Simulation summary

With HSE06 on r2SCAN geometries, we obtain for tellurium-doped diamond (Fd-3m, 0.781% of C sites substituted, 1.4×10²¹ cm⁻³) (neutral dopants in a periodic supercell, lattice constants fixed at the undoped r2SCAN values, 3m site symmetry, without SOC) (remark: not checked against measurements; another form is close in energy, and other methods may prefer it) a ΔE_V on doping (host-core aligned) of 0.054 eV, a spectral weight P_Km(k) of the valence band edge state of 93 %, a Te contribution to the valence band maximum of 3.9 %, a CBM shift upon doping, with host-core alignment of -0.048 eV, a Bloch spectral weight of the CB edge of 78 % and a fraction of the conduction band edge state on tellurium of 9.9 %.

With LAK on r2SCAN geometries, we obtain for GaSb (F-43m) with S on 6.25% of the Sb sites (1.1×10²¹ cm⁻³) (periodic array of neutral dopants, at the undoped r2SCAN+rVV10 lattice, no spin-orbit coupling) (remark: not checked against measurements) a ΔE_V on doping (host-core aligned) of -0.159 eV, a spectral weight P_Km(k) of the valence band edge state of 91 %, a S contribution to the valence band maximum of 1.8 %, a CBM shift upon doping, with host-core alignment of -0.489 eV, a Bloch spectral weight of the CB edge of 79 % and a fraction of the conduction band edge state on sulfur of 4.5 %.

With TASK on r2SCAN geometries, we obtain for SiGe (F-43m) at a substitutional Se doping level of 3.7×10²⁰ cm⁻³ (Ge-site dopant fraction x = 1.56%) (periodically doped ordered alloy, neutral impurities, r2SCAN cell parameters from before doping, excluding SOC) (remark: not checked against measurements; its carriers are neither clearly free nor bound) a ΔE_V on doping (host-core aligned) of -0.048 eV, a spectral weight P_Km(k) of the valence band edge state of 98 % and a Se contribution to the valence band maximum of 0.8 %.

Calculations on anatase TiO2 (I41/amd) containing 1.8×10²¹ cm⁻³ substitutional Si on Ti sites (6.25% site fraction) (non-SOC calculation, ordered array of neutral impurities, host at its undoped r2SCAN lattice constants) with TASK on r2SCAN geometries (remark: not checked against measurements) yield a ΔE_V on doping (host-core aligned) of 0.066 eV, a spectral weight P_Km(k) of the valence band edge state of 96 %, a Si contribution to the valence band maximum of 0.0 %, a CBM shift upon doping, with host-core alignment of 0.073 eV, a Bloch spectral weight of the CB edge of 92 % and a fraction of the conduction band edge state on silicon of 0.0 %.

With r2SCAN meta-GGA, we obtain for cubic SrTiO3 (Pm-3m) containing 6.2×10²⁰ cm⁻³ substitutional Cl on O sites (1.23% site fraction) (non-SOC calculation, ordered array of neutral impurities, host at its undoped r2SCAN lattice constants) (remark: not checked against measurements; forms that distort the whole host were lower) a ΔE_V on doping (host-core aligned) of -0.035 eV, a spectral weight P_Km(k) of the valence band edge state of 97 %, a Cl contribution to the valence band maximum of 0.4 %, a CBM shift upon doping, with host-core alignment of 0.028 eV, a Bloch spectral weight of the CB edge of 97 % and a fraction of the conduction band edge state on chlorine of 0.2 %.

Calculations on InP (F-43m) at a substitutional Ca doping level of 3.1×10²⁰ cm⁻³ (In-site dopant fraction x = 1.56%) (ordered neutral dopants, r2SCAN+rVV10 lattice parameters of the pristine host, spin-orbit coupling neglected) with r2SCAN meta-GGA (remark: not checked against measurements) yield a ΔE_V on doping (host-core aligned) of 0.020 eV, a spectral weight P_Km(k) of the valence band edge state of 96 %, a Ca contribution to the valence band maximum of 1.2 %, a CBM shift upon doping, with host-core alignment of 0.042 eV, a Bloch spectral weight of the CB edge of 97 % and a fraction of the conduction band edge state on calcium of 0.0 %.

With TASK on r2SCAN geometries, we obtain for AlSb (F-43m) at a substitutional Mg doping level of 5.4×10²⁰ cm⁻³ (Al-site dopant fraction x = 3.12%) (ordered neutral dopants, r2SCAN+rVV10 lattice parameters of the pristine host, spin-orbit coupling neglected) (remark: not checked against measurements) a ΔE_V on doping (host-core aligned) of 0.068 eV, a spectral weight P_Km(k) of the valence band edge state of 96 %, a Mg contribution to the valence band maximum of 0.4 %, a CBM shift upon doping, with host-core alignment of 0.046 eV, a Bloch spectral weight of the CB edge of 98 % and a fraction of the conduction band edge state on magnesium of 0.2 %.

With LAK on r2SCAN geometries, we obtain for β-Ga2O3 (space group C2/m) doped with 1.6×10²¹ cm⁻³ As (4.17% substitution on the Ga sublattice) (dopants: neutral and periodic, site neighbors: 6 O, lattice: undoped r2SCAN, site symmetry: m, SOC: off) (remark: not checked against measurements; another form is close in energy, and other methods may prefer it) a ΔE_V on doping (host-core aligned) of -0.037 eV, a spectral weight P_Km(k) of the valence band edge state of 94 % and an As contribution to the valence band maximum of 0.1 %.

With LAK on r2SCAN geometries, we obtain for ZnO (P63mc) with Sr on 1.39% of the Zn sites (5.9×10²⁰ cm⁻³) (periodic array of neutral dopants, at the undoped r2SCAN lattice, no spin-orbit coupling) (remark: not checked against measurements) a ΔE_V on doping (host-core aligned) of 0.007 eV, a spectral weight P_Km(k) of the valence band edge state of 96 %, a Sr contribution to the valence band maximum of 0.1 %, a CBM shift upon doping, with host-core alignment of 0.047 eV, a Bloch spectral weight of the CB edge of 97 % and a fraction of the conduction band edge state on strontium of 0.3 %.

Calculations on InAlP2 (P-4m2) with Zn on 3.12% of the Al sites (3.4×10²⁰ cm⁻³) (ordered alloy, periodic array of neutral dopants, at the undoped r2SCAN lattice, no spin-orbit coupling) with TASK on r2SCAN geometries (remark: not checked against measurements) yield a ΔE_V on doping (host-core aligned) of 0.063 eV, a spectral weight P_Km(k) of the valence band edge state of 94 %, a Zn contribution to the valence band maximum of 1.5 %, a CBM shift upon doping, with host-core alignment of 0.034 eV, a Bloch spectral weight of the CB edge of 99 % and a fraction of the conduction band edge state on zinc of 0.3 %.